DFT results

Crystal  Space group  Method  DD-r2SCANH minimum direct gap minus fundamental gap [eV]
Ba2Sr2P2O  I4/mmm  DD-r²SCANH with spin-orbit coupling  0.00
cubic AlYF₆  Fm-3m  DD-r²SCANH with spin-orbit coupling  0.00
monoclinic GaCd₂F₇  C2/m  DD-r²SCANH with spin-orbit coupling  0.04
orthorhombic Al₂BeSe₄  Pnma  DD-r²SCANH with spin-orbit coupling  0.08
tetragonal ordered CdGe₀.₅Si₀.₅P₂  I-4  DD-r²SCANH with spin-orbit coupling  0.04
hexagonal NaCs₂As₃O₉  P6₃/m  DD-r²SCANH with spin-orbit coupling  0.12
Ga3Mo4Se10S  P3  DD-r²SCANH with spin-orbit coupling  0.25
monoclinic Li₅SbO₅  C2/m  DD-r²SCANH with spin-orbit coupling  0.39
tetragonal HfBa₂S₄  I4/mmm  DD-r²SCANH with spin-orbit coupling  0.07
CaAlAsO4  Ccc2  DD-r²SCANH with spin-orbit coupling  0.00
PtSe2  R-3m  DD-r²SCANH with spin-orbit coupling  0.33
triclinic BaTiO₄BF  P1  DD-r²SCANH with spin-orbit coupling  0.23
Cd2Si2AsP3  C2  DD-r²SCANH with spin-orbit coupling  0.00
orthorhombic ordered Cs₁.₅K₀.₅HfO₃  Ama2  DD-r²SCANH with spin-orbit coupling  0.03
monoclinic GaInTlI₃  P2₁/m  DD-r²SCANH with spin-orbit coupling  0.18
hexagonal In₂CaP₂  P6₃/mmc  DD-r²SCANH with spin-orbit coupling  0.25